Computed values

FeNiGa2 (Fm-3m); r2SCAN; largest atomic moment: 2.09 μB; magnetisation: 0.00 T; size of the spin polarisation at Fermi level: 0.0 %; lead of parallel spins over the best other order: -136.5 meV per magnetic atom
Ca2Hg2FeO5 (R3m); r²SCAN+U; largest atomic moment: 3.70 μB; magnetisation: 0.00 T; lead of parallel spins over the best other order: -102 meV per magnetic atom